- α-AlF3(01-12) at its sixfold-coordinated site, reaction Al* + 3 F* + 3 H2(g) → Al vacancy + AlH3(g) + 3 HF(g) at a top Al atom (originally bonded to 6 F), lateral cell area of 1.92 nm²: rev-vdW-DF2//r²SCAN+rVV10 (remark: r2SCAN+rVV10 missed its lab check on which materials etch) overall reaction energy, normalised to the number of atoms removed 9.92 eV
- chlorinated monoclinic HfO2(-111), with 9.2 Cl per nm², reaction Hf* + 4 Cl* + 4 NH3(g) → Hf vacancy + Hf(NH2)4(g) + 4 HCl(g) at a top Hf atom (originally bonded to 4 O and 3 Cl), 1.31 nm² cell: HSE06-D3(BJ)//r²SCAN+rVV10 (remark: r2SCAN+rVV10 missed its lab check on which materials etch; includes the strain of a crowded layer; may include a rearrangement of the surface) overall reaction energy, normalised to the number of atoms removed 6.11 eV
- m-ZrO2(-111) fluorinated to 18.0 F per nm², reaction Zr* + 4 F* + 3 Htfac(g) → Zr vacancy + ZrF(tfac)3(g) + 3 HF(g) (tfac = trifluoroacetylacetonate) at a top Zr atom (originally bonded to 6 F; already out on the surface, 6.4 Å from its lattice site), on a reconstructed surface, cell area 1.33 nm²: RPBE//r²SCAN+rVV10 (remark: r2SCAN+rVV10 missed its lab check on which materials etch; the surface has many rebuilt forms, and lower ones may exist; the surface is metastable, as it has a lower form) overall reaction energy, normalised to the number of atoms removed 1.93 eV
- six-coordinated surface site of GaF3(01-12), reaction Ga* + 3 F* + Zn(C2H5)2(g) → Ga vacancy + GaF2(C2H5)(g) + ZnF(C2H5)(g) at a top Ga atom (originally bonded to 6 F), lateral cell area of 2.01 nm²: r²SCAN+rVV10 (remark: this method missed its lab check on which materials etch) overall reaction energy, normalised to the number of atoms removed 3.94 eV